DFT results

Task: estimate the HSE06 result for B on C's site next to interstitial F in 4H-SiC [P63mc] (4H polytype, charge -1, spin 1/2, on the quasi-cubic site of C, about Cs symmetry, nucleus: C with 4 Si at 1.88 to 1.90 Å, 3.04 Å from the atom with the most spin, mean of 2 alike) (remark: this charge is never the stable one).
Answer: isotropic ¹³C hyperfine coupling a 10.5 MHz, axial ¹³C hyperfine coupling b (A∥ = a + 2b) 2.87 MHz, net spin on the atom (in its Voronoi cell) 0.025 electrons, net s spin on the atom (in its PAW sphere) 0.002 electrons and net p spin on the atom (in its PAW sphere) 0.013 electrons

Q: What does PBEsol on HSE06 geometries give for N on C's site next to Sn on C's site in C [Fd-3m] (charge 0, spin 1/2, about Cs symmetry, nucleus: C with 4 C at 1.53 to 1.55 Å, 2.35 Å from the atom with the most spin)?
A: The isotropic ¹³C hyperfine coupling a is 13.8 MHz, the axial ¹³C hyperfine coupling b (A∥ = a + 2b) is 1.30 MHz and the net spin on the atom (in its Voronoi cell) is 0.013 electrons.